Computed values

r²SCAN run on YZrRe3Os (R3m), (11-23) surface finished: surface energy = 2.6 J/m2
r²SCAN+rVV10 run on Be₂AsBr (I4̄2d, No. 122), (100) face finished: surface energy = 0.7 J/m2
r²SCAN run on LiPtAl₂ (Fm3̄m, No. 225), (221) face finished: surface energy = 1.3 J/m2
r²SCAN run on Mg₅PtV₁₂O₃₆ (P1̄, No. 2), (021̄) face (remark: may be polar) finished: surface energy = 0.9 J/m2
r²SCAN run on Mg3Si2Te6 (P-31c), (10-12) surface finished: surface energy = 0.3 J/m2
r²SCAN run on LiCu₅As₂S₈ (Pm, No. 6), (110) face finished: surface energy = 0.3 J/m2
r²SCAN run on RbGa3O5 (Pmma), (211) surface finished: surface energy = 1.1 J/m2
r²SCAN+rVV10 run on LiSr₄AgAs₂Te₂ (Pmmn, No. 59), (100) face finished: surface energy = 0.8 J/m2
r²SCAN run on Co₁₆Si₇BP₈ (P1, No. 1), (100) face, NSP calculation finished: surface energy = 2.2 J/m2
r²SCAN run on Er₄Mg₃Si₂ (Cmmm, No. 65), (100) face finished: surface energy = 1.1 J/m2
r²SCAN run on BaLa₃Sc₂Mg₂Ge₄H₃ (P4/nmm, No. 129), (001) face finished: surface energy = 0.2 J/m2
r²SCAN run on Ba₈Sr₇Pb(O₂)₁₆ (P1, No. 1), (110) face finished: surface energy = 0.4 J/m2